Computed values

formula  space group  experiment  functional  result
lithium gallium oxide  Pna21, #33  band gap = 5.6 eV (orthorhombic)  an optimally tuned hybrid with spin-orbit coupling  calculated band gap Eg 6.5 eV
Be16PbGe8Si7P32  I-4  -  r2SCANh  calculated band gap Eg 1.6 eV
CuIr2La3  Pnma, #62  -  DFT (r2SCAN)  magnetization M 0.0 μ_B/atom
ordered CdTe0.5Se0.5  P-4m2, #115  -  DD-RSH-CAM with spin-orbit coupling  calculated band gap Eg 1.5 eV